crystal; case; functional; binding energy of occupied level 1 (counted from the highest, with levels of like energy grouped) [eV]; binding energy of occupied level 2 (counted from the highest, with levels of like energy grouped) [eV]; binding energy of occupied level 3 (counted from the highest, with levels of like energy grouped) [eV]; binding energy of occupied level 4 (counted from the highest, with levels of like energy grouped) [eV]; binding energy of occupied level 5 (counted from the highest, with levels of like energy grouped) [eV]; binding energy of occupied level 6 (counted from the highest, with levels of like energy grouped) [eV]
gaseous SiCl(OMe); name: chloro(methoxo)silicon; G0W0@ωB97X-D3(BJ)//ωB97X-D3(BJ); 9.9; 11.8; 12.4; 12.5; 14.9; 16.2